Simulation summary

antiparallel bilayer of Sb2Te3 sliding from AbCaB CbAcB to AbCaB AcBaC stacking, stacking notation starts at the bottom, capitals mark anions
functional: r²SCAN+rVV10
lattice parameter fixed to that of the isolated monolayer: 4.263 angstrom

WSi₂N₄ homobilayer, layers parallel, sliding from AbBcBbA BcCaCcB into AbBcBbA CaAbAaC stacking, P = 8 GPa along the layer normal, ABC notation starting at the bottom, uppercase for anion sites
functional: r²SCAN+rVV10
remark: not checked against measurements
lattice parameter fixed to that of the isolated monolayer: 2.895 angstrom
change in the electrostatic potential step (top vacuum minus bottom vacuum): -678.8 mV
2D switchable OOP polarization (half the absolute change in dipole moment per area): 3.005 pC/m
activation energy for interlayer sliding: 38.82 meV per unit cell
sliding energy barrier per unit area: 5.347 meV/Å²
interlayer shear strength: 1598 MPa

bilayer of HfSSe (Se-Hf-S from the bottom) on HfSSe (S-Hf-Se from the bottom) sliding from AbC AcB to AbC BaC stacking, stacking notation starts at the bottom, capitals mark anions
functional: LDA
remark: not checked against measurements
lattice parameter fixed to that of the isolated monolayer: 3.618 angstrom
change in the electrostatic potential step (top vacuum minus bottom vacuum): -233.0 mV
2D switchable OOP polarization (half the absolute change in dipole moment per area): 1.031 pC/m
activation energy for interlayer sliding: 13.54 meV per unit cell
sliding energy barrier per unit area: 1.194 meV/Å²
interlayer shear strength: 291 MPa

antiparallel bilayer of GaSe-type AlSe sliding from AbbA BaaB to AbbA CbbC stacking, stacking notation starts at the bottom, capitals mark anions
functional: optB86b-vdW
remark: not checked against measurements
lattice parameter fixed to that of the isolated monolayer: 3.750 angstrom

bilayer of PtSSe (Se-Pt-S from the bottom) on PtSSe (S-Pt-Se from the bottom) sliding from AbC AcB to AbC BaC stacking, stacking notation starts at the bottom, capitals mark anions
functional: r²SCAN+rVV10
remark: not checked against measurements
lattice parameter fixed to that of the isolated monolayer: 3.607 angstrom
magnitude of the electrostatic potential step across a lone PtSSe layer on this lattice: 0.737 V
change in the electrostatic potential step (top vacuum minus bottom vacuum): -150.6 mV
2D switchable OOP polarization (half the absolute change in dipole moment per area): 0.667 pC/m
binding energy between the layers: 19.08 meV/Å²
activation energy for interlayer sliding: 20.40 meV per unit cell

parallel bilayer of GaSe-type AlSe on SnS2 sliding from AbC AbbA to AbC BccB stacking, stacking written from the bottom layer up, anion sites capitalized, lattice mismatch fully accommodated by strain
functional: optB86b-vdW
remark: not checked against measurements
lattice constant a: 3.710 angstrom
change in the electrostatic potential step (top vacuum minus bottom vacuum): -20.1 mV
2D switchable OOP polarization (half the absolute change in dipole moment per area): 0.089 pC/m

ZrSSe on SnSe₂ with the S plane at the interface (S-Zr-Se upward), sliding from AbC AcB to AbC BaC stacking, stacking written from the bottom layer up, anion sites capitalized, lattice mismatch fully accommodated by strain
functional: rev-vdW-DF2
remark: not checked against measurements
lattice constant a: 3.772 angstrom
change in the electrostatic potential step (top vacuum minus bottom vacuum): -11.9 mV
2D switchable OOP polarization (half the absolute change in dipole moment per area): 0.053 pC/m

PtSSe on PtS₂ with the S plane at the interface (S-Pt-Se upward), sliding from AbC AcB to AbC BaC stacking, stacking written from the bottom layer up, anion sites capitalized, lattice mismatch fully accommodated by strain
functional: LDA
remark: not checked against measurements
lattice constant a: 3.555 angstrom
change in the electrostatic potential step (top vacuum minus bottom vacuum): -272.7 mV
2D switchable OOP polarization (half the absolute change in dipole moment per area): 1.207 pC/m
energy barrier to interlayer sliding away from AbC AcB stacking: 33.68 meV per unit cell
sliding barrier per unit area out of AbC AcB stacking: 3.077 meV/Å²
energy barrier to interlayer sliding away from AbC BaC stacking: 30.39 meV per unit cell

Al₂Se₃ monolayer (α-In₂Se₃ prototype), relaxed from a polar start, tetrahedral metal below and octahedral metal above
functional: LDA
remark: not checked against measurements; another form is lower than the polar one
lattice constant a: 3.713 angstrom
separation of the two outermost atomic planes: 6.20 angstrom
middle anion height relative to the mean metal height, up positive: 0.374 angstrom
perpendicular 2D polarization P⊥ (positive from bottom to top): -16.05 pC/m
ΔV (vacuum above minus vacuum below): -1.813 V

GaSe multilayer of 4 layers with stacking sequence AbbA, BccB, CbbC, BccB, stacking notation starts at the bottom, capitals mark anions
functional: rev-vdW-DF2
remark: not checked against measurements
lattice parameter fixed to that of the isolated monolayer: 3.783 angstrom
electrostatic potential difference (vacuum above minus vacuum below): -24.3 mV
perpendicular 2D polarization P⊥ (positive from bottom to top): -0.215 pC/m

bilayer of GaSe-type In2SSe (S-In-In-Se from the bottom) on InSe sliding from AbbA BaaB to AbbA CbbC stacking, stacking written from the bottom layer up, anion sites capitalized, lattice mismatch fully accommodated by strain
functional: rev-vdW-DF2
remark: not checked against measurements
lattice constant a: 3.995 angstrom
change in the electrostatic potential step (top vacuum minus bottom vacuum): 18.2 mV
2D switchable OOP polarization (half the absolute change in dipole moment per area): 0.080 pC/m

bilayer of GaSe-type GaInS2 (S-Ga-In-S from the bottom) sliding from AbbA BccB to AbbA CaaC stacking, stacking notation starts at the bottom, capitals mark anions
functional: rev-vdW-DF2
remark: not checked against measurements
lattice parameter fixed to that of the isolated monolayer: 3.734 angstrom
change in the electrostatic potential step (top vacuum minus bottom vacuum): 12.0 mV
2D switchable OOP polarization (half the absolute change in dipole moment per area): 0.053 pC/m
peak interlayer shear stress (out of AbbA BccB stacking): 336 MPa

single-layer CuInP₂Se₆ with the CuInP₂S₆ structure, initially polar structure relaxed under -2% biaxial strain, P pointing up
functional: r²SCAN
remark: not checked against measurements
lattice constant a: 6.318 angstrom
separation of the two outermost atomic planes: 3.54 angstrom
perpendicular 2D polarization P⊥ (positive from bottom to top): 3.43 pC/m
ΔV (vacuum above minus vacuum below): 0.388 V
average in-plane 2D stress σ_2D, tensile positive: -1.92 N/m

bilayer of BiTeBr (Te-Bi-Br from the bottom) on BiTeBr (Br-Bi-Te from the bottom) sliding from AcB CaB to AcB AbC stacking, stacking notation starts at the bottom, capitals mark anions
functional: optB86b-vdW
remark: not checked against measurements
lattice parameter fixed to that of the isolated monolayer: 4.265 angstrom
change in the electrostatic potential step (top vacuum minus bottom vacuum): 88.9 mV
2D switchable OOP polarization (half the absolute change in dipole moment per area): 0.393 pC/m
monolayer (1L) 2D stiffness C11: 29.7 N/m
monolayer (1L) 2D stiffness C12: 8.0 N/m

HfSSe (S-Hf-Se from the bottom) on ZrS₂ bilayer sliding from AbC AbC to AbC BcA stacking, stacking written from the bottom layer up, anion sites capitalized, lattice mismatch fully accommodated by strain
functional: rev-vdW-DF2
remark: not checked against measurements
lattice constant a: 3.667 angstrom
change in the electrostatic potential step (top vacuum minus bottom vacuum): -22.6 mV
2D switchable OOP polarization (half the absolute change in dipole moment per area): 0.100 pC/m

an α-In2Se3-type monolayer of Ga2Te3, relaxed from a polar start, fourfold metal below and sixfold above
functional: PBEsol
remark: not checked against measurements; the polar form is unstable; another form is lower than the polar one
lattice constant a: 4.075 angstrom
separation of the two outermost atomic planes: 6.88 angstrom
middle anion height relative to the mean metal height, up positive: 0.431 angstrom
perpendicular 2D polarization P⊥ (positive from bottom to top): -7.04 pC/m
ΔV (vacuum above minus vacuum below): -0.795 V

bilayer of H-MoSTe (Te-Mo-S from the bottom) on H-MoSTe (S-Mo-Te from the bottom) sliding from AbA BcB to AbA CaC stacking, stacking notation starts at the bottom, capitals mark anions
functional: LDA
remark: not checked against measurements
lattice parameter fixed to that of the isolated monolayer: 3.292 angstrom
change in the electrostatic potential step (top vacuum minus bottom vacuum): 48.7 mV
2D switchable OOP polarization (half the absolute change in dipole moment per area): 0.215 pC/m
activation energy for interlayer sliding: 16.34 meV per unit cell
sliding energy barrier per unit area: 1.741 meV/Å²
interlayer shear strength: 467 MPa

antiparallel bilayer of PbCl₂ in the CdI₂ structure undergoing interlayer sliding from AbC AcB to AbC BaC stacking, stacking notation starts at the bottom, capitals mark anions
functional: rev-vdW-DF2
remark: not checked against measurements
lattice parameter fixed to that of the isolated monolayer: 4.307 angstrom
change in the electrostatic potential step (top vacuum minus bottom vacuum): 161.5 mV
2D switchable OOP polarization (half the absolute change in dipole moment per area): 0.715 pC/m
interlayer shear strength: 337 MPa
monolayer (1L) 2D stiffness C11: 17.0 N/m
monolayer (1L) 2D stiffness C12: 4.2 N/m

bilayer WSSe along the AbA BcB → AbA CaC sliding path (bottom layer Se-W-S, top layer S-W-Se, read upward), P = 2 GPa along the layer normal, ABC notation starting at the bottom, uppercase for anion sites
functional: r²SCAN+rVV10
remark: not checked against measurements
lattice parameter fixed to that of the isolated monolayer: 3.237 angstrom
magnitude of the electrostatic potential step across a lone WSSe layer on this lattice: 0.716 V
change in the electrostatic potential step (top vacuum minus bottom vacuum): 190.1 mV
2D switchable OOP polarization (half the absolute change in dipole moment per area): 0.841 pC/m
activation energy for interlayer sliding: 26.49 meV per unit cell
sliding energy barrier per unit area: 2.920 meV/Å²

a bilayer of SnSSe (Se-Sn-S from the bottom) on PtSe2 sliding from AbC AbC to AbC BcA stacking, sites lettered from the bottom, anions in capitals, strained to a common lattice
functional: rev-vdW-DF2
remark: not checked against measurements
lattice constant a: 3.734 angstrom
change in the electrostatic potential step (top vacuum minus bottom vacuum): -103.2 mV
2D switchable OOP polarization (half the absolute change in dipole moment per area): 0.457 pC/m

a bilayer of SnSSe (S-Sn-Se from the bottom) on HfSe2 sliding from AbC AcB to AbC BaC stacking, sites lettered from the bottom, anions in capitals, strained to a common lattice
functional: LDA
remark: not checked against measurements
lattice constant a: 3.685 angstrom

stack of 6 MoS₂ monolayers in AbA BcB CaC BcB AbA BcB order, stacking notation starts at the bottom, capitals mark anions
functional: optB86b-vdW
remark: not checked against measurements
lattice parameter fixed to that of the isolated monolayer: 3.161 angstrom
electrostatic potential difference (vacuum above minus vacuum below): -59.1 mV
perpendicular 2D polarization P⊥ (positive from bottom to top): -0.523 pC/m

4L GaS (AbbA/BaaB/AbbA/BaaB), stacking notation starts at the bottom, capitals mark anions
functional: LDA
remark: not checked against measurements
lattice parameter fixed to that of the isolated monolayer: 3.532 angstrom
electrostatic potential difference (vacuum above minus vacuum below): 0.0 mV
perpendicular 2D polarization P⊥ (positive from bottom to top): 0.000 pC/m

antiparallel bilayer of GaSe-type AlS on PtS2 sliding from AbC AccA to AbC BaaB stacking, stacking written from the bottom layer up, anion sites capitalized, lattice mismatch fully accommodated by strain
functional: LDA
remark: not checked against measurements
lattice constant a: 3.516 angstrom
change in the electrostatic potential step (top vacuum minus bottom vacuum): -123.9 mV
2D switchable OOP polarization (half the absolute change in dipole moment per area): 0.548 pC/m
ΔEs per unit cell, starting from AbC AccA stacking: 20.68 meV per unit cell
areal sliding barrier from AbC AccA stacking: 1.931 meV/Å²
interlayer sliding barrier for sliding away from AbC BaaB stacking: 15.09 meV per unit cell

bilayer of SnSSe (S-Sn-Se from the bottom) sliding from AbC AbC to AbC BcA stacking, stacking notation starts at the bottom, capitals mark anions
functional: optB86b-vdW
remark: not checked against measurements
lattice parameter fixed to that of the isolated monolayer: 3.751 angstrom
change in the electrostatic potential step (top vacuum minus bottom vacuum): 88.2 mV
2D switchable OOP polarization (half the absolute change in dipole moment per area): 0.391 pC/m

PtSSe (Se-Pt-S from the bottom) on PtSe₂ bilayer sliding from AbC AbC to AbC BcA stacking, stacking written from the bottom layer up, anion sites capitalized, lattice mismatch fully accommodated by strain
functional: r²SCAN+rVV10
remark: not checked against measurements
lattice constant a: 3.646 angstrom
PtSe₂ layer biaxial strain: -1.12 %
ε_biax of the PtSSe (Se-Pt-S from the bottom) layer: 1.09 %
magnitude of the electrostatic potential step across a lone PtSSe layer on this lattice: 0.736 V
change in the electrostatic potential step (top vacuum minus bottom vacuum): -7.8 mV
2D switchable OOP polarization (half the absolute change in dipole moment per area): 0.035 pC/m

bilayer of GaSe-type GaInS2 (S-Ga-In-S from the bottom) on SnSe2 sliding from AbC AccA to AbC BaaB stacking, stacking written from the bottom layer up, anion sites capitalized, lattice mismatch fully accommodated by strain
functional: rev-vdW-DF2
remark: not checked against measurements
lattice constant a: 3.783 angstrom
change in the electrostatic potential step (top vacuum minus bottom vacuum): -58.9 mV
2D switchable OOP polarization (half the absolute change in dipole moment per area): 0.261 pC/m

SnSSe on SnS₂ with the S plane at the interface (S-Sn-Se upward), sliding from AbC AcB to AbC BaC stacking, stacking written from the bottom layer up, anion sites capitalized, lattice mismatch fully accommodated by strain
functional: r²SCAN+rVV10
remark: not checked against measurements
lattice constant a: 3.694 angstrom
SnS₂ layer biaxial strain: 1.07 %
ε_biax of the SnSSe (S-Sn-Se from the bottom) layer: -1.12 %
magnitude of the electrostatic potential step across a lone SnSSe layer on this lattice: 0.303 V
change in the electrostatic potential step (top vacuum minus bottom vacuum): -23.8 mV
2D switchable OOP polarization (half the absolute change in dipole moment per area): 0.105 pC/m

ZrSSe on HfSe₂ with the Se plane at the interface (Se-Zr-S upward), sliding from AbC AcB to AbC BaC stacking, stacking written from the bottom layer up, anion sites capitalized, lattice mismatch fully accommodated by strain
functional: LDA
remark: not checked against measurements
lattice constant a: 3.666 angstrom

GaInSeTe₂ monolayer of the α-In₂Se₃ structure type, stacked Te-Ga-Se-In-Te upward from the bottom, relaxed from a polar start, tetrahedral metal below and octahedral metal above
functional: PBEsol
remark: not checked against measurements
lattice constant a: 4.147 angstrom
separation of the two outermost atomic planes: 6.70 angstrom
middle anion height relative to the mean metal height, up positive: 0.363 angstrom
perpendicular 2D polarization P⊥ (positive from bottom to top): -9.13 pC/m
ΔV (vacuum above minus vacuum below): -1.031 V

bilayer of GaSe-type Ga2SSe (Se-Ga-Ga-S from the bottom) on HfS2 sliding from AbC AccA to AbC BaaB stacking, stacking written from the bottom layer up, anion sites capitalized, lattice mismatch fully accommodated by strain
functional: rev-vdW-DF2
remark: not checked against measurements
lattice constant a: 3.654 angstrom
change in the electrostatic potential step (top vacuum minus bottom vacuum): -70.1 mV
2D switchable OOP polarization (half the absolute change in dipole moment per area): 0.310 pC/m

Ga₂SeTe (GaSe structure) bilayer, layers ordered Te-Ga-Ga-Se then Se-Ga-Ga-Te going up, under AbbA BccB → AbbA CaaC sliding, stacking notation starts at the bottom, capitals mark anions
functional: optB86b-vdW
remark: not checked against measurements
lattice parameter fixed to that of the isolated monolayer: 3.935 angstrom
change in the electrostatic potential step (top vacuum minus bottom vacuum): 28.1 mV
2D switchable OOP polarization (half the absolute change in dipole moment per area): 0.124 pC/m
monolayer (1L) 2D stiffness C11: 65.1 N/m
monolayer (1L) 2D stiffness C12: 14.3 N/m